According to PET-MAD-S 1.6+D3(BJ) (machine-learned potential), ZnGa2Se2Te2 (space group P1) has an atomic volume of 27 Å³/atom.
According to PBEsol+DMFT, ZrNbCO (space group P4/mmm) has a maximum PM-phase persistent d-shell moment of 0.120 Bohr magnetons, a max. instantaneous d moment of 1.636 Bohr magnetons and a quasiparticle mass renormalization of 1.054.
At the HSE06 level, Ba2MgS3 (space group P-3m1) shows a calculated smallest valence-to-conduction band gap at the same k-point of 3.426 eV.
According to HSE06, Hf2WIn (space group P4/mmm) has an atomic volume of 20 Å³/atom.